Calculated properties

According to PBE+D3(BJ), ReS3SeTa (space group P3m1, trigonal) has a net spin moment of 0.06 Bohr magnetons per atom.